HfSe (I4_1md), Bi-on-Hf substitution, 1 out of 18; mBEEF (remark: doubtful: it includes the strain energy of another functional's geometry); substitution energy 4.20 eV
Al5NAs3Sb (P1), Si substituting for Sb, 1 in 4; AM05 (remark: doubtful: it includes the strain energy of another functional's geometry); substitution energy 0.52 eV
NbW3S3Se5 (P3m1), N substituting for S (site 1 of 3), 1 in 9; r2SCAN+D3(BJ); substitution energy 1.93 eV
CaCu2Si (P6_3/mmc), Zn-on-Cu substitution, 1 out of 16; r2SCAN; substitution energy 0.20 eV
MgYAg6 (C2/m), Lu substituting for Y, 1 in 4; MACE-MPA-0 (machine-learned potential); substitution energy -0.06 eV
LiH2AsOF6 (Imma), Ag-on-Li substitution, 1 out of 4; PBEsol; substitution energy 4.29 eV
LaScGa2 (P4/mmm), Hf-on-La substitution, 1 out of 8; PBEsol; substitution energy 1.21 eV
VRh2Ga (P4/mmm), Cu-on-Rh substitution, 1 out of 16; HSE06 (remark: doubtful: the cells may differ in a second way, such as a distortion that only some of them made, so their differences needn't come from the stated change); substitution energy 1.21 eV